Calculated properties

- near-interfacial O_i defect in the a-Al2O3/single-layer MoS2 heterostructure, 0.4 Å into the monolayer MoS2 from interface 1, bonded to 1 S at charge 0, bonded to 2 Al + 1 H at charge -2: r2SCAN+rVV10 (remark: one site in one model; one charge is only metastable; includes a wider rearrangement of the stack; the defect moves or rebonds away from this site; not converged with the cell's size; its depth differs with its charge; the same calculation in HSE06 missed its lab check) transition level above valence band of monolayer MoS2 (0/-1) 2.57 eV, transition level above valence band of monolayer MoS2 (0/-2) 1.87 eV
- near-interface S vacancy complexed with 2 F atoms at a-HfO2/monolayer MoS2, 1.5 Å into the monolayer MoS2 from interface 1: HSE06+D3(BJ) (remark: one site in one model; one charge is only metastable; this method missed its lab check) transition level above valence band of monolayer MoS2 (-1/-2) 2.13 eV, transition level above valence band of monolayer MoS2 (-2/-3) 2.51 eV